Computed values

Crystal, Case, Theory, "d_min(O–S), q = +4 [Å]", "d_min(O–S), q = 0 [Å]", "d_min(O–Sb), q = -2 [Å]"
orthorhombic antimony trisulfide, O in an interstitial position, HSE06, 1.49, 1.60, 2.07